Computed values

Q: What does rev-vdW-DF2 give for CHCCH* dissociation to CHCC* + H* at the (111) surface of molybdenum (remark: not checked against measurements)?
A: The reaction energy (each species adsorbed separately) is -0.24 eV.

Task: estimate the rev-vdW-DF2//r²SCAN+rVV10 result for the etch step *RuO3 + *O → RuO4(g) (the Ru is an adatom, and takes O from the terrace) on Ru(0001) with 1.0 O per nm² on its terrace (1.01 nm² cell) (remark: not checked against measurements).
Answer: reaction energy (to the separated products) 5.43 eV, reaction energy (to the adsorbed products, before desorption) 0.88 eV and desorption energy of the gaseous product 4.55 eV